Calculated properties

[PBEsol on rescaled r2SCAN geometries] cubic Rh (No. 225), freestanding 1.76-nm-thick (111)-oriented thin film, 8 monolayers, 300 K, transport along [10-1] (remark: not checked against measurements; the relaxation wasn't fully converged; functionals differ widely on its moments): ballistic conductance per width (Fermi level shifted by -0.2 eV) = 45.9 G₀/nm, ballistic conductance per width (Fermi level shifted by -0.1 eV) = 42.2 G₀/nm, ballistic conductance per width (Fermi level shifted by +0.1 eV) = 42.3 G₀/nm, ballistic conductance per width (Fermi level shifted by +0.2 eV) = 42.1 G₀/nm
[RPBE on rescaled r2SCAN geometries] tetragonal TaAs (No. 109), freestanding 1.8-nm-thick (112)-oriented thin film, thickness: 16 atomic layers, surfaces: nonequivalent, top termination: Ta, temperature: 300 K, current direction: [1-10] (remark: not checked against measurements; functionals differ widely on its moments): ballistic conductance per width = 2.85 G₀/nm, ballistic conductance per cross-sectional area = 0.121 ×10¹⁵ S/m², ratio to the bulk's ballistic conductance per area = 2.79, ratio to the bulk's conductivity (at the same constant relaxation time) = 0.851, share of the ballistic conductance in the majority spin channel = 42 %
[PBEsol on rescaled r2SCAN geometries] orthorhombic NiSi (No. 62), freestanding 0.51-nm-thick (100)-oriented thin film, 8-atomic-layer slab, both surfaces Si-terminated, unrelaxed spacing of 0.87 Å to the subsurface Ni layer, T = 300 K, transport along [001] (remark: not checked against measurements): ballistic conductance per width = 5.08 G₀/nm, ballistic conductance per cross-sectional area = 0.771 ×10¹⁵ S/m², ratio to the bulk's ballistic conductance per area = 1.51, ratio to the bulk's conductivity (at the same constant relaxation time) = 0.971
[RPBE on rescaled r2SCAN geometries] cubic RhAl (No. 221), freestanding 1.05-nm-thick (110)-oriented thin film, 5 atomic planes, ordered array of 8 N adatoms per nm² on the upper surface, at 300 K, current flow in the [1-10] direction (remark: not checked against measurements; functionals differ widely on its moments): ballistic conductance per width = 5.38 G₀/nm, ballistic conductance per cross-sectional area = 0.391 ×10¹⁵ S/m², ratio to the bulk's ballistic conductance per area = 0.932, ratio to the bulk's conductivity (at the same constant relaxation time) = 0.602, ratio to the clean film's ballistic conductance (along the same crystal direction) = 1.02
[PBEsol + non-self-consistent spin-orbit coupling on rescaled r2SCAN geometries] cubic RuSi (No. 221), freestanding 1.02-nm-thick (100)-oriented thin film, 7 atomic layers, Si-terminated on both sides, T = 300 K, transport along [010] (remark: not checked against measurements; functionals differ widely on its moments): ballistic conductance per width = 11.3 G₀/nm, ballistic conductance per cross-sectional area = 0.859 ×10¹⁵ S/m², ratio to the bulk's ballistic conductance per area = 1.96, ratio to the bulk's conductivity (at the same constant relaxation time) = 0.885
[PBEsol on rescaled r2SCAN geometries] tetragonal CuAl2 (No. 140), freestanding 3.11-nm-thick (110)-oriented thin film, 29 atomic planes, both surfaces truncated at the Al plane 1.35 Å above the next Al plane, current in the [001] direction at 300 K (remark: not checked against measurements): ballistic conductance per width = 36.4 G₀/nm, ballistic conductance per cross-sectional area = 0.905 ×10¹⁵ S/m², ratio to the bulk's ballistic conductance per area = 0.792, ratio to the bulk's conductivity (at the same constant relaxation time) = 0.657
[RPBE on rescaled r2SCAN geometries] Al (Fm-3m), free-standing 1.15 nm thick (111) film, 5 atomic layers, with 7.3 O atoms/nm² adsorbed in an ordered layer on the top face, 300 K, current along [1-21] (remark: not checked against measurements): ballistic conductance per width = 13.4 G₀/nm, ballistic conductance per cross-sectional area = 0.885 ×10¹⁵ S/m², ratio to the bulk's ballistic conductance per area = 0.597, ratio to the bulk's conductivity (at the same constant relaxation time) = 0.362, ratio to the clean film's ballistic conductance (along the same crystal direction) = 0.643
[RPBE on rescaled r2SCAN geometries] cubic Al3Sc (No. 221), freestanding 1.18-nm-thick (111)-oriented thin film, 5 atomic planes, ordered array of 3.5 O adatoms per nm² on the upper surface, at 300 K, current flow in the [10-1] direction (remark: not checked against measurements): ballistic conductance per width = 4.80 G₀/nm, ballistic conductance per cross-sectional area = 0.312 ×10¹⁵ S/m², ratio to the bulk's ballistic conductance per area = 0.555, ratio to the bulk's conductivity (at the same constant relaxation time) = 0.265, ratio to the clean film's ballistic conductance (along the same crystal direction) = 0.910
[r2SCAN on rescaled PBEsol geometries] hexagonal Co (No. 194), freestanding 0.4-nm-thick (0001)-oriented thin film, 2 monolayers, 300 K, transport along [11-20] (remark: not checked against measurements): ballistic conductance per width = 5.62 G₀/nm, ballistic conductance per cross-sectional area = 1.09 ×10¹⁵ S/m², ratio to the bulk's ballistic conductance per area = 1.03, ratio to the bulk's conductivity (at the same constant relaxation time) = 1.16, share of the ballistic conductance in the majority spin channel = 56 %
[PBEsol on rescaled r2SCAN geometries] cubic Ta (No. 229), freestanding 1.81-nm-thick (111)-oriented thin film, 19 monolayers, 300 K, transport along [10-1] (remark: not checked against measurements; functionals differ widely on its moments): ballistic conductance per width (Fermi level shifted by -0.2 eV) = 17.0 G₀/nm, ballistic conductance per width (Fermi level shifted by -0.1 eV) = 16.8 G₀/nm, ballistic conductance per width (Fermi level shifted by +0.1 eV) = 15.3 G₀/nm, ballistic conductance per width (Fermi level shifted by +0.2 eV) = 14.4 G₀/nm
[RPBE on rescaled r2SCAN geometries] Ir (Fm-3m), free-standing 2.32 nm thick (110) film, 17 atomic layers, 300 K, current along [1-10] (remark: not checked against measurements): ballistic conductance per width (Fermi level shifted by -0.2 eV) = 42.8 G₀/nm, ballistic conductance per width (Fermi level shifted by -0.1 eV) = 44.6 G₀/nm, ballistic conductance per width (Fermi level shifted by +0.1 eV) = 47.3 G₀/nm, ballistic conductance per width (Fermi level shifted by +0.2 eV) = 48.3 G₀/nm
[RPBE on rescaled r2SCAN geometries] MoP (P-6m2), free-standing 1.68 nm thick (10-10) film, 12 atomic layers, unlike faces with the top one P-terminated, 300 K, current along [1-210] (remark: not checked against measurements): ballistic conductance per width = 11.3 G₀/nm, ballistic conductance per cross-sectional area = 0.518 ×10¹⁵ S/m², ratio to the bulk's ballistic conductance per area = 0.857, ratio to the bulk's conductivity (at the same constant relaxation time) = 0.609
[r²SCAN] orthorhombic TiSi2 (No. 70), freestanding 2.98-nm-thick (001)-oriented thin film, 14-atomic-layer slab, current in the [100] direction at 300 K, axes chosen so that a < b < c (remark: not checked against measurements): ballistic conductance per width = 21.0 G₀/nm, ballistic conductance per cross-sectional area = 0.545 ×10¹⁵ S/m², ratio to the bulk's ballistic conductance per area = 0.814, ratio to the bulk's conductivity (at the same constant relaxation time) = 0.659
[r²SCAN] NiAl (Pm-3m), free-standing 1.86 nm thick (100) film, 13 atomic layers, both faces Al-terminated, 300 K, current along [010] (remark: not checked against measurements): ballistic conductance per width = 23.2 G₀/nm, ballistic conductance per cross-sectional area = 0.965 ×10¹⁵ S/m², ratio to the bulk's ballistic conductance per area = 0.977, ratio to the bulk's conductivity (at the same constant relaxation time) = 0.939
[r²SCAN] orthorhombic Ni2Si (No. 62), freestanding 0.35-nm-thick (001)-oriented thin film, 6-atomic-layer slab, both surfaces Ni-terminated, unrelaxed spacing of 0.64 Å to the subsurface Si layer, T = 300 K, transport along [100] (remark: not checked against measurements): ballistic conductance per width = 3.15 G₀/nm, ballistic conductance per cross-sectional area = 0.697 ×10¹⁵ S/m², ratio to the bulk's ballistic conductance per area = 1.02, ratio to the bulk's conductivity (at the same constant relaxation time) = 0.778
[RPBE on rescaled r2SCAN geometries] cubic IrAl (No. 221), freestanding 1.48-nm-thick (110)-oriented thin film, 7 monolayers, 300 K, transport along [1-10] (remark: not checked against measurements): ballistic conductance per width = 6.67 G₀/nm, ballistic conductance per cross-sectional area = 0.344 ×10¹⁵ S/m², ratio to the bulk's ballistic conductance per area = 1.07, ratio to the bulk's conductivity (at the same constant relaxation time) = 0.969
[PBEsol + non-self-consistent spin-orbit coupling on rescaled r2SCAN geometries] cubic Ag (No. 225), freestanding 0.71-nm-thick (111)-oriented thin film, 3 monolayers, 300 K, transport along [10-1] (remark: not checked against measurements): ballistic conductance per width (Fermi level shifted by -0.2 eV) = 8.57 G₀/nm, ballistic conductance per width (Fermi level shifted by -0.1 eV) = 8.74 G₀/nm, ballistic conductance per width (Fermi level shifted by +0.1 eV) = 9.17 G₀/nm, ballistic conductance per width (Fermi level shifted by +0.2 eV) = 9.10 G₀/nm
[RPBE on rescaled r2SCAN geometries] cubic RuAl (No. 221), freestanding 1.9-nm-thick (110)-oriented thin film, 9 atomic planes, ordered array of 7.9 O adatoms per nm² on the upper surface, at 300 K, current flow in the [1-10] direction (remark: not checked against measurements; functionals differ widely on its moments): ballistic conductance per width (Fermi level shifted by -0.2 eV) = 21.0 G₀/nm, ballistic conductance per width (Fermi level shifted by -0.1 eV) = 20.7 G₀/nm, ballistic conductance per width (Fermi level shifted by +0.1 eV) = 18.2 G₀/nm, ballistic conductance per width (Fermi level shifted by +0.2 eV) = 15.8 G₀/nm
[RPBE on rescaled r2SCAN geometries] cubic NiSi2 (No. 225), freestanding 3.11-nm-thick (111)-oriented thin film, 30-atomic-layer slab, both surfaces Si-terminated, unrelaxed spacing of 0.78 Å to the subsurface Ni layer, T = 300 K, transport along [1-21] (remark: not checked against measurements): ballistic conductance per width (Fermi level shifted by -0.2 eV) = 18.6 G₀/nm, ballistic conductance per width (Fermi level shifted by -0.1 eV) = 20.3 G₀/nm, ballistic conductance per width (Fermi level shifted by +0.1 eV) = 20.9 G₀/nm, ballistic conductance per width (Fermi level shifted by +0.2 eV) = 23.4 G₀/nm
[r²SCAN] tetragonal Mo2N (No. 141), freestanding 0.79-nm-thick (001)-oriented thin film, 12 atomic layers, 300 K, current along the more conductive in-plane <100> axis (remark: not checked against measurements): ballistic conductance per width (Fermi level shifted by -0.2 eV) = 8.45 G₀/nm, ballistic conductance per width (Fermi level shifted by -0.1 eV) = 7.89 G₀/nm, ballistic conductance per width (Fermi level shifted by +0.1 eV) = 6.95 G₀/nm, ballistic conductance per width (Fermi level shifted by +0.2 eV) = 7.41 G₀/nm
[PBEsol on rescaled r2SCAN geometries] cubic Cu (No. 225), freestanding 1.24-nm-thick (111)-oriented thin film, 6 atomic planes, ordered array of 9 N adatoms per nm² on the upper surface, at 300 K, current flow in the [10-1] direction (remark: not checked against measurements): ballistic conductance per width (Fermi level shifted by -0.2 eV) = 11.5 G₀/nm, ballistic conductance per width (Fermi level shifted by -0.1 eV) = 11.8 G₀/nm, ballistic conductance per width (Fermi level shifted by +0.1 eV) = 11.4 G₀/nm, ballistic conductance per width (Fermi level shifted by +0.2 eV) = 11.0 G₀/nm
[r2SCAN on rescaled PBEsol geometries] cubic CoAl (No. 221), freestanding 0.42-nm-thick (100)-oriented thin film, 3 atomic layers, Al-terminated on both sides, T = 300 K, transport along [011] (remark: not checked against measurements): ballistic conductance per width = 5.06 G₀/nm, ballistic conductance per cross-sectional area = 0.927 ×10¹⁵ S/m², ratio to the bulk's ballistic conductance per area = 2.44, ratio to the bulk's conductivity (at the same constant relaxation time) = 3.72, share of the ballistic conductance in the majority spin channel = 87 %
[RPBE on rescaled r2SCAN geometries] hexagonal Os (No. 194), freestanding 3.09-nm-thick (10-10)-oriented thin film, 26 atomic layers thick, both Os surface layers 0.79 Å above the subsurface layer as cut, current in the [1-210] direction at 300 K (remark: not checked against measurements; functionals differ widely on its moments): ballistic conductance per width (Fermi level shifted by -0.2 eV) = 42.3 G₀/nm, ballistic conductance per width (Fermi level shifted by -0.1 eV) = 44.7 G₀/nm, ballistic conductance per width (Fermi level shifted by +0.1 eV) = 43.9 G₀/nm, ballistic conductance per width (Fermi level shifted by +0.2 eV) = 45.4 G₀/nm
[PBEsol + non-self-consistent spin-orbit coupling on rescaled r2SCAN geometries] tetragonal MoSi2 (No. 139), freestanding 2.96-nm-thick (101)-oriented thin film, 30-atomic-layer slab, both surfaces Si-terminated, unrelaxed spacing of 0.99 Å to the subsurface Mo layer, T = 300 K, transport along [1-1-1] (remark: not checked against measurements): ballistic conductance per width = 8.71 G₀/nm, ballistic conductance per cross-sectional area = 0.228 ×10¹⁵ S/m², ratio to the bulk's ballistic conductance per area = 1.47, ratio to the bulk's conductivity (at the same constant relaxation time) = 0.808
[r²SCAN] cubic Mo (No. 229), freestanding 0.63-nm-thick (100)-oriented thin film, 4 atomic planes, ordered array of 10.1 F adatoms per nm² on the upper surface, at 300 K, current flow in the [011] direction (remark: not checked against measurements): ballistic conductance per width (Fermi level shifted by -0.2 eV) = 7.91 G₀/nm, ballistic conductance per width (Fermi level shifted by -0.1 eV) = 6.80 G₀/nm, ballistic conductance per width (Fermi level shifted by +0.1 eV) = 6.63 G₀/nm, ballistic conductance per width (Fermi level shifted by +0.2 eV) = 6.91 G₀/nm
[PBEsol + non-self-consistent spin-orbit coupling on rescaled r2SCAN geometries] cubic Au (No. 225), freestanding 1.86-nm-thick (100)-oriented thin film, 9 monolayers, 300 K, transport along [001] (remark: not checked against measurements): ballistic conductance per width = 19.5 G₀/nm, ballistic conductance per cross-sectional area = 0.821 ×10¹⁵ S/m², ratio to the bulk's ballistic conductance per area = 0.929, ratio to the bulk's conductivity (at the same constant relaxation time) = 0.884
[PBEsol + non-self-consistent spin-orbit coupling] cubic Pt (No. 225), freestanding 0.69-nm-thick (110)-oriented thin film, 5 monolayers, 300 K, transport along [001] (remark: not checked against measurements): ballistic conductance per width = 9.86 G₀/nm, ballistic conductance per cross-sectional area = 1.10 ×10¹⁵ S/m², ratio to the bulk's ballistic conductance per area = 0.627, ratio to the bulk's conductivity (at the same constant relaxation time) = 0.351
[PBEsol + non-self-consistent spin-orbit coupling on rescaled r2SCAN geometries] cubic W (No. 229), freestanding 3.02-nm-thick (111)-oriented thin film, 33 monolayers, 300 K, transport along [10-1] (remark: not checked against measurements): ballistic conductance per width = 14.7 G₀/nm, ballistic conductance per cross-sectional area = 0.379 ×10¹⁵ S/m², ratio to the bulk's ballistic conductance per area = 0.460, ratio to the bulk's conductivity (at the same constant relaxation time) = 0.210
[r²SCAN] NbAs (I41md), free-standing 1.77 nm thick (001) film, 12 atomic layers, unlike faces with the top one Nb-terminated, 300 K, current along the more conductive in-plane <100> axis (remark: not checked against measurements; magnetic here, unlike the bulk, perhaps spuriously): ballistic conductance per width = 5.24 G₀/nm, ballistic conductance per cross-sectional area = 0.229 ×10¹⁵ S/m², ratio to the bulk's ballistic conductance per area = 4.55, ratio to the bulk's conductivity (at the same constant relaxation time) = 3.62, share of the ballistic conductance in the majority spin channel = 50 %
[RPBE on rescaled r2SCAN geometries] tetragonal TaP (No. 109), freestanding 1.16-nm-thick (100)-oriented thin film, 7 monolayers, 300 K, transport along [010] (remark: not checked against measurements): ballistic conductance per width (Fermi level shifted by -0.2 eV) = 4.40 G₀/nm, ballistic conductance per width (Fermi level shifted by -0.1 eV) = 4.41 G₀/nm, ballistic conductance per width (Fermi level shifted by +0.1 eV) = 3.31 G₀/nm, ballistic conductance per width (Fermi level shifted by +0.2 eV) = 3.38 G₀/nm
[PBEsol on rescaled r2SCAN geometries] ZrN (Fm-3m), free-standing 0.4 nm thick (111) film, 3 atomic layers, both faces Zr-terminated, 300 K, current along [1-21] (remark: not checked against measurements): ballistic conductance per width = 6.54 G₀/nm, ballistic conductance per cross-sectional area = 1.29 ×10¹⁵ S/m², ratio to the bulk's ballistic conductance per area = 1.12, ratio to the bulk's conductivity (at the same constant relaxation time) = 0.479, share of the ballistic conductance in the majority spin channel = 38 %
[PBEsol on rescaled r2SCAN geometries] orthorhombic RhSi (No. 62), freestanding 0.64-nm-thick (001)-oriented thin film, 8-atomic-layer slab, both surfaces Si-terminated, unrelaxed spacing of 0.93 Å to the subsurface Rh layer, T = 300 K, transport along [100] (remark: not checked against measurements): ballistic conductance per width (Fermi level shifted by -0.2 eV) = 2.22 G₀/nm, ballistic conductance per width (Fermi level shifted by -0.1 eV) = 2.93 G₀/nm, ballistic conductance per width (Fermi level shifted by +0.1 eV) = 2.00 G₀/nm, ballistic conductance per width (Fermi level shifted by +0.2 eV) = 1.82 G₀/nm